Computed values

hexagonal GaN, As-vacancy pair (As_N–V_Ga), M_tot = 1 μ_B at q = 0, M_tot = 0 μ_B at q = -1; DD-r2SCAN (remark: the same atoms are lower as another defect; it has rearranged away from the named sites; other motions may carry the capture; the carrier changes its orbital on the way; one vibration describes it poorly; one charge is never the lowest (negative U); such barriers missed their lab check, and real ones can be far lower); Marcus capture barrier (hole capture at charge -1): 0.55 eV
diamond cubic Si (Fd-3m), N–vacancy pair (N_Si–V_Si), M_tot = 1 μ_B at q = 0, M_tot = 0 μ_B at q = -1; HSE06 (remark: the spin is unsure; other motions may carry the capture; the carrier moves to other atoms on the way, and a lower barrier may exist; such barriers missed their lab check, and real ones can be far lower); Marcus capture barrier (hole capture at charge -1): 0.25 eV
quartz (O2Si) (P3221), Pb-on-Si substitution, M_tot = 1 μ_B at q = -1, M_tot = 0 μ_B at q = -2; r2SCAN (remark: one vibration describes it poorly; such barriers missed their lab check, and real ones can be far lower); Marcus capture barrier (hole capture at charge -2): 0.92 eV
m-HfO2, Mn-on-Hf substitution, M_tot = 3 μ_B at q = 0, M_tot = 4 μ_B at q = -1; HISS (remark: such barriers missed their lab check, and real ones can be far lower); Marcus capture barrier (electron capture at charge 0): 1.69 eV
alpha-Al2O3 (R-3c), O self-interstitial, M_tot = 2 μ_B at q = +2, M_tot = 1 μ_B at q = +1; HISS (remark: the same atoms are lower as another defect; the spin is unsure; from an extrapolated curve; such barriers missed their lab check, and real ones can be far lower); Marcus capture barrier (hole capture at charge +1): 0.22 eV
β-Ga2O3 (C2/m), Ga self-interstitial, M_tot = 0 μ_B at q = +3, M_tot = 1 μ_B at q = +2; HISS (remark: one charge is never the lowest (negative U); the host also self-traps holes; from an extrapolated curve; such barriers missed their lab check, and real ones can be far lower); Marcus capture barrier (hole capture at charge +2): 1.07 eV
w-AlN, Hg-on-Al substitution, M_tot = 1 μ_B at q = 0, M_tot = 0 μ_B at q = -1; HSE06 (remark: such barriers missed their lab check, and real ones can be far lower); Marcus capture barrier (hole capture at charge -1): 0.18 eV
4H-CSi (P63mc), carbon divacancy (V_C–V_C), C_h–C_k site pair, M(q = +2) = 0 μ_B, M(q = +1) = 1 μ_B; HISS (remark: such barriers missed their lab check, and real ones can be far lower); Marcus capture barrier (electron capture at charge +2): 0.90 eV; classical capture barrier from the configuration-coordinate curves (hole capture at charge +1): 0.59 eV; Marcus capture barrier (hole capture at charge +1): 0.41 eV
monoclinic HfO4Zr (Pc), H at an interstitial site, M_tot = 1 μ_B at q = 0, M_tot = 0 μ_B at q = -1; HSE06 (remark: one charge is never the lowest (negative U); a lower electronic state was found; such barriers missed their lab check, and real ones can be far lower); Marcus capture barrier (electron capture at charge 0): 0.00 eV
β-N4Si3, Ag at an interstitial site, M_tot = 0 μ_B at q = +1, M_tot = 1 μ_B at q = 0; DD-r2SCAN (remark: such barriers missed their lab check, and real ones can be far lower); Marcus capture barrier (electron capture at charge +1): 0.23 eV